Formula  Space group  Case  Method  Remark  Result
C1 Ga2 V3  P4_132  -  DFT-LDA  -  computed occupied-unoccupied gap 0.000 eV
2H delafossite YCuO2  -  iridium replacing copper, 12.5% Ir  HISS  doubtful: differences from other cells or methods may come from unequal k-meshes, smearings or other settings  maximum atom-resolved spin moment 1.215 μB
Pt1 S8 Sn1 Ti2  P3m1  neutral tin antisite on the sulfur site (site 5 of 8), 36-atom cell  r2SCAN meta-GGA  -  M_tot per cell 0.000 μB; maximum atom-resolved spin moment 0.000 μB
Co2 Y1 Zn1  R3m  -  r2SCAN meta-GGA  -  average DOS within approximately ±0.4 eV of the Fermi level 0.492 states/eV per atom; degree of spin polarisation around EF 3.56 %; maximum atom-resolved spin moment 1.766 μB
(11-20)-oriented Au1 Hf4 N2 Zn1 surface  P-6m2  4.8 Å film  HSE06 hybrid DFT  doubtful: it includes the strain energy of another functional's geometry  γ_surf 1.9 J/m²
Mg5 S1 Se3 Te1  Cm  -  PET-OMAD-S (machine-learned potential)  -  speed of sound (shear waves, polycrystal) 3.098 km s⁻¹; elastic-constant Debye temperature TD 371.6 K
(100)-oriented Ca1 Mg1 P1 surface  I4/mmm  10.2 Å film  r2SCAN meta-GGA  -  work function Φ 3.4 eV
L12 AuCu3  -  titanium replacing gold, 1 in 8  r²SCAN+D3(BJ)  -  average DOS within approximately ±0.4 eV of the Fermi level 0.352 states/eV per atom